Simulation summary

Within GGA-PBEsol, Cs1 F6 Ge1 K1 [P3m1] is found to have a Θ<sub>D</sub> (elastic) of 194.5 K.
Within PET-OMAD-S (machine-learned potential), MgAlInTiN4 [P3m1] is found to have an average volume per atom of 12.0 Å^3/atom.
Au2 Cu3 Pd1 Sn6 [R3] was studied in TPSS (remark: doubtful: it includes the strain energy of another functional's geometry), where its E<sub>f</sub> equals -0.17 eV/atom.
Within rev-vdW-DF2, C7 Nb1 Ta6 [Immm] is found to have a density of states within about 0.4 eV of the Fermi energy of 0.322 states/eV per atom.
Within GGA-PBEsol, a free-standing 2D crystal of ordered Sb<sub>2</sub>Se<sub>0.5</sub>S<sub>2.5</sub> (remark: doubtful) is found to have an electron affinity of 4.68 eV.
Within r²SCAN, a neutral O-site vacancy (V<sub>O</sub>) (4-fold site) in Bi1 Na3 O4 [P2/c] (32-atom cell, μ<sub>i</sub> = μ<sub>i</sub>(pure element)) is found to have an energy of formation of 2.64 eV.
Within WC, As3 Ga5 In1 Sb3 [Cm] is found to have an E<sub>f</sub> of -0.19 eV/atom.
Within r²SCAN, the (001) face of ZnSnO<sub>3</sub> (zinc metastannate) [C2/m] (thickness t = 7.6 Å) is found to have a valence band maximum below the vacuum level of 8.03 eV.
Within GGA-PBE, the (0001) surface of Ru3Ga [P63/mmc] (6.5 Å film) (remark: doubtful: it includes the strain energy of another functional's geometry) is found to have a specific surface energy of 1.53 J m-2.
Within LDA, a neutral O interstitial in SnPt2Se6 [P-3m1] (36-atom cell, from the pure elements) (remark: doubtful: it includes the strain energy of another functional's geometry) is found to have an energy of formation of -0.67 eV.
Ga1 In1 N3 Sc1 [P3m1] was studied in GGA-PBEsol, where its unit cell dimension a equals 3.163 Å and its lattice parameter c equals 7.628 Å.
A neutral Ga antisite on the As site (Ga<sub>As</sub>) (next to 4 Ga) in As1 Ga1 In1 P1 [Pmm2] (cell size N<sub>atoms</sub> = 24) was studied in revPBE (remark: doubtful), where its M<sub>tot</sub> per cell equals 0.457 μ_B and its largest atomic spin magnetic moment equals 0.127 μ_B.
ordered Zr<sub>0.5</sub>Ti<sub>0.5</sub>Si (010) [P2<sub>1</sub>/m] (thickness t = 3.7 Å) was studied in LDA, where its specific surface energy equals 2.20 J m-2.
Within GGA-PBEsol, ordered HgSe<sub>0.5</sub>Te<sub>0.5</sub> (110) [Pmc2<sub>1</sub>] (thickness t = 3.9 Å) is found to have an electron affinity of 4.21 eV.
Within r²SCAN, ordered Mg<sub>0.5</sub>Cd<sub>0.5</sub>S (11-20) [P3m1] (thickness t = 8.2 Å) is found to have a valence band maximum below the vacuum level of 6.63 eV.
Within GGA-PBE, a neutral Hf-site vacancy (V<sub>Hf</sub>) in ordered Hf<sub>0.5</sub>Zr<sub>0.5</sub>O<sub>2</sub> [P-4m2] (cell size N<sub>atoms</sub> = 24) is found to have a M<sub>tot</sub> per cell of 4 μ_B and a largest atomic spin magnetic moment of 0.708 μ_B.
beta-quartz germania was studied in LAK (remark: doubtful: it includes the strain energy of another functional's geometry), where its E<sub>f</sub> equals -1.71 eV/atom. Measurements on GeO2 (phase not stated) find a formation enthalpy of -580 kJ/mol (298 K).
A sheet of Mo2SeSTe2 was studied in GGA-PBEsol, where its unit cell dimension a equals 3.346 Å, its mean NN distance equals 2.522 Å, its out-of-plane distance between the outermost atoms equals 3.531 Å, its average nearest-neighbor distance around S (CN = 3) equals 2.405 Å and its average nearest-neighbor distance around Se (CN = 3) equals 2.537 Å.
The (11-20) surface of MgCd3S2Te2 [R3m] (6.5 Å film) was studied in GGA-PBE (remark: doubtful: it includes the strain energy of another functional's geometry), where its specific surface energy equals 0.30 J m-2.
Within GGA-PBE, Cd-site Mg (Mg<sub>Cd</sub>) (site 2 of 3) in ordered Cd<sub>0.6</sub>Zn<sub>0.4</sub>S [Cm] (site fraction 1/9) is found to have a unit cell dimension a of 13.37 Å, a b lattice parameter of 4.021 Å, a lattice parameter c of 9.924 Å, a doped-site bond distance d<sub>avg</sub>, averaged over the 4 nearest neighbours of 2.464 Å and a change in cell volume per atom of -0.807 %.
Mo3 S6 Se2 Ta1 [Imm2] was studied in optB88-vdW (remark: doubtful), where its density of states within about 0.4 eV of the Fermi energy equals 0.242 states/eV per atom.
Within GGA-PBEsol, a neutral P-site vacancy (V<sub>P</sub>) in B<sub>6</sub>P (boron subphosphide) [R-3m] (cell size N<sub>atoms</sub> = 28) (remark: doubtful) is found to have a computed widest gap in the density of states around E<sub>F</sub> of 0.572 eV. Measurements on undoped B6P (boron carbide type, R-3m) find a band gap of 3.3 eV (300 K, indirect, E perpendicular to c, optical absorption).
Within r²SCAN+D3(BJ), a sheet of CaH2O2 [P-3m1] (3 layers) is found to have a valence band maximum below the vacuum level of 5.14 eV.
The (11-20) surface of Hf2Zr2C3N [R-3m] (4.9 Å film) was studied in r²SCAN+rVV10, where its density of states within about 0.2 eV of the Fermi energy equals 0.415 states/eV per atom.